Rb3(OH)3·2H2O (P1, #1) by r2SCAN+rVV10 -> density 3.16 g/cm³, energy above competing phases 11 meV/atom, cohesive energy 3.55 eV/atom
Zr2MnIrSi2 (Pmn21, #31) by r2SCAN meta-GGA -> density 8.36 g/cm³, energy above competing phases 13 meV/atom, cohesive energy 6.16 eV/atom, states at Fermi level 0.51 per eV per atom
ordered GeSe0.5S1.5 (Pc, #7) by r2SCAN meta-GGA -> density 3.50 g/cm³, energy above competing phases 11 meV/atom, cohesive energy 3.56 eV/atom
Rb2NiPtCl6 (Fm-3m, #225) by r2SCAN+rVV10 -> density 4.56 g/cm³, cohesive energy 3.44 eV/atom
Sc2FeIr3 (P-3m1) by DFT (PBE) -> density 12.72 g/cm³, energy above competing phases 98 meV/atom, cohesive energy 6.48 eV/atom, states at Fermi level 0.55 per eV per atom
Li2MnSiO4 (Cc) by r2SCAN+U -> density 3.14 g/cm³, energy above competing phases 40 meV/atom
CoAl3O6 (R3) by r2SCAN+U -> density 4.60 g/cm³, energy above competing phases 18 meV/atom
Ba7O4I6 (C2/m, #12) by r2SCAN+rVV10 -> density 5.11 g/cm³, energy above competing phases 97 meV/atom, cohesive energy 4.55 eV/atom
zinc-blende beryllium sulphide by r2SCAN meta-GGA -> density 2.36 g/cm³, energy above competing phases -1222 meV/atom, cohesive energy 4.60 eV/atom [measured: density = 2.36 g/cm³ (ZnS type), cohesive energy = 824 kJ/mol (heats of formation)]
Ni9Bi (C2/m, #12) by r2SCAN meta-GGA -> density 9.58 g/cm³, energy above competing phases 28 meV/atom, cohesive energy 4.39 eV/atom, states at Fermi level 1.06 per eV per atom
CsBiCl6 (R-3m, #166) by r2SCAN+rVV10 -> density 3.72 g/cm³, energy above competing phases 102 meV/atom, cohesive energy 2.61 eV/atom
RbNa2FeO2 (I4/mmm, #139) by r2SCAN meta-GGA -> density 3.45 g/cm³, energy above competing phases 50 meV/atom, cohesive energy 3.46 eV/atom
Li5Co2MnO8 (P-1) by r2SCAN+U -> density 4.30 g/cm³, energy above competing phases 24 meV/atom
Mn4TlP3 (P4/mmm, #123) by r2SCAN meta-GGA -> density 5.45 g/cm³, energy above competing phases 54 meV/atom, cohesive energy 3.58 eV/atom
titanium(III) fluoride (Cmmm, #65) by r2SCAN+U -> density 2.83 g/cm³, energy above competing phases 19 meV/atom [measured: TiF3 (R-3c): density = 3 g/cm³ (powder)]
FeNi (P4/nmm, #129) by r2SCAN meta-GGA -> density 8.42 g/cm³, energy above competing phases 78 meV/atom, cohesive energy 4.69 eV/atom, states at Fermi level 0.77 per eV per atom [measured: FeNi (tetrataenite, P4/mmm): density = 8.28 g/cm³]
beta-trilithium phosphate (Pmn21, #31) by r2SCAN meta-GGA -> density 2.50 g/cm³, energy above competing phases -152 meV/atom, cohesive energy 5.01 eV/atom [measured: density = 2.48 g/cm³ (lithiophosphate, X-ray)]
RuReCl6 (R3) by r2SCAN+rVV10 -> density 4.72 g/cm³, energy above competing phases 32 meV/atom, cohesive energy 3.66 eV/atom
Na2Hg3O4 (C2/m, #12) by r2SCAN meta-GGA -> density 7.81 g/cm³, energy above competing phases 44 meV/atom, cohesive energy 2.46 eV/atom
K2FeI4 (P21/m, #11) by r2SCAN+rVV10 -> density 3.81 g/cm³, energy above competing phases 25 meV/atom, cohesive energy 2.89 eV/atom
Gd5Pt2In4 (Pbam, #55) by r2SCAN meta-GGA -> density 9.93 g/cm³, cohesive energy 4.63 eV/atom, states at Fermi level 0.51 per eV per atom
SrHgO2 (R-3m, #166) by DFT (PBE) -> density 6.36 g/cm³, energy above competing phases -195 meV/atom, cohesive energy 3.72 eV/atom
RbPbLuF6 (Cmc21) by DFT (PBE) -> density 6.52 g/cm³, energy above competing phases 50 meV/atom, cohesive energy 4.81 eV/atom
Ti9Os3Rh4 (Pm-3m, #221) by r2SCAN meta-GGA -> density 9.90 g/cm³, cohesive energy 6.23 eV/atom, states at Fermi level 0.644 per eV per atom